Computed values

HSE gives a Si dangling bond (backed by two Si and one O) with P in place of the Si near the interface of HfO2 on Si(001) (0.5 Å into the Si from interface 1, the upper (001) face of Si against HfO2) (remark: one site in one model; this method missed its lab check) an A_iso(P-31) at the site of maximum spin density, q = -1 of 122.1 MHz.
detailed balance with unit sticking on rev-vdW-DF2 predicts that Rh(acac)(CO)2 adsorbed on Si-terminated MnP-type RhSi(011) (axes b < a < c) (acac: acetylacetonate) (remark: this method missed its lab check on binding energies) has a log10 of the desorption rate constant in s⁻¹ at 200 °C of -12.3, a log10 of the desorption rate constant in s⁻¹ at 300 °C of -6.9 and a log10 of the desorption rate constant in s⁻¹ at 400 °C of -3.2.